Calculated properties

optPBE-vdW run on SrMgZn, (001) surface slab, film thickness ~8 Å, plane indexed on the ordered lattice, Eu replacing the outermost Sr atoms finished: electronic DOS in a window of about ±0.2 eV centered on the Fermi energy = 1.280 states/eV per atom, DOS spin polarization near E_F = 39.83 %, maximum atom-resolved spin moment = 6.660 μ_B
BEEF-vdW run on HfZrB4 (P6/mmm, no. 191), (11-20) surface, thickness t = 7.9 Å finished: electronic DOS in a window of about ±0.2 eV centered on the Fermi energy = 0.448 states/eV per atom
DFT-HSE06 run on Mg2Ga (P-62m, no. 189), (10-10) surface, thickness t = 13.4 Å finished: electronic DOS in a window of about ±0.2 eV centered on the Fermi energy = 0.238 states/eV per atom
HISS+SOC run on La5FeAg2 (Pbam, no. 55), (010) surface, thickness t = 6.1 Å (remark: doubtful) finished: electronic DOS in a window of about ±0.2 eV centered on the Fermi energy = 0.833 states/eV per atom
DFT (LDA) run on ZrTi2Ni9 (R-3m, no. 166), (0001) surface, thickness t = 18.7 Å finished: electronic DOS in a window of about ±0.2 eV centered on the Fermi energy = 0.318 states/eV per atom
DFT-PBEsol run on Ru2Ni2Cu (I4/mmm, no. 139) finished: electronic DOS in a window of about ±0.2 eV centered on the Fermi energy = 0.885 states/eV per atom, VRH shear modulus G = 132.8 GPa, Young's modulus E in the Hill approximation = 338.4 GPa, elastic stiffness constant C11 = 473.1 GPa, elastic stiffness constant C12 = 114.2 GPa, elastic stiffness constant C13 = 193.9 GPa
GAM run on Hf3Si (Pm-3m, no. 221), (111) surface, thickness t = 4.9 Å finished: electronic DOS in a window of about ±0.2 eV centered on the Fermi energy = 1.546 states/eV per atom
DFT-r2SCAN run on Pd3Ge4 (R-3m, no. 166), (11-20) surface, thickness t = 3.9 Å (remark: doubtful) finished: electronic DOS in a window of about ±0.2 eV centered on the Fermi energy = 0.460 states/eV per atom
r2SCAN+SOC run on SrLaAgIn (F-43m), (110) surface, 11.0 Å film finished: electronic DOS in a window of about ±0.2 eV centered on the Fermi energy = 0.639 states/eV per atom
MS-B86bl run on Mg4AlSn (P4/mmm, no. 123), (101) surface, thickness t = 7.7 Å finished: electronic DOS in a window of about ±0.2 eV centered on the Fermi energy = 0.225 states/eV per atom
DFT-r2SCAN run on VPd2Ag (P4/mmm, no. 123) finished: electronic DOS in a window of about ±0.2 eV centered on the Fermi energy = 0.904 states/eV per atom, average electron speed at the Fermi level = 3.417 10⁵ m/s
N12 run on La3ZnIn2 (P-3m1, no. 164), (10-10) surface, thickness t = 9.4 Å finished: electronic DOS in a window of about ±0.2 eV centered on the Fermi energy = 1.001 states/eV per atom
PBEsol+SOC run on Fe2PtAu (P4/mmm, no. 123), (110) surface, thickness t = 3.8 Å finished: electronic DOS in a window of about ±0.2 eV centered on the Fermi energy = 0.937 states/eV per atom, maximum atom-resolved spin moment = 2.974 μ_B, largest orbital moment magnitude on any atom = 0.112 μ_B
DFT-r2SCAN run on Ti2Ru (Cmcm, no. 63), (010) surface, thickness t = 13.2 Å finished: electronic DOS in a window of about ±0.2 eV centered on the Fermi energy = 1.037 states/eV per atom
DFT-PBEsol run on Mo2RhNi (Pmmm), (110) surface, 6.6 Å film finished: electronic DOS in a window of about ±0.2 eV centered on the Fermi energy = 1.162 states/eV per atom
HSEsol run on Ti4NiAl7 (Immm, no. 71), (001) surface, thickness t = 18.0 Å finished: electronic DOS in a window of about ±0.2 eV centered on the Fermi energy = 0.394 states/eV per atom